Computed values

KRbSnI6 (space group Pc, No. 7) | DFT-PBEsol | CBM effective mass: 0.59 m_e
A15 Mo3Pt (space group Pm-3n), Fe substituting for Pt, 1 in 8 | HSE12s (remark: doubtful: the cell isn't fully relaxed) | density of states within about 0.4 eV of the Fermi energy: 0.770 states/eV per atom | spin polarization near EF: 0.06 % | cell spin magnetic moment: 3.762 Bohr magnetons | largest on-site spin moment: 3.586 Bohr magnetons